First-principles data

hybrid DFT (HSE06) run on ordered Hf0.5Zr0.5O2 (space group Pc), C_{O}–La_{Hf} center, polar orthorhombic phase, Hf and Zr in alternate (001) planes, charge 0, spin 1/2, on the O site with 2 Hf and 2 Zr at a mean 2.19 Å, about C1 symmetry, nucleus: La with 7 O at 2.29 to 2.79 Å and 1 C at 2.58 Å, part of the defect, 2.58 Å from the atom with the most spin (remark: this charge is never the stable one; the isotropic part lacks core polarization) finished: smallest-magnitude principal value of the ¹³⁹La hyperfine tensor = -3.46 MHz, middle eigenvalue of the ¹³⁹La hyperfine interaction tensor (ordered by absolute value) = -22.8 MHz, principal ¹³⁹La hyperfine coupling of largest magnitude = -27.6 MHz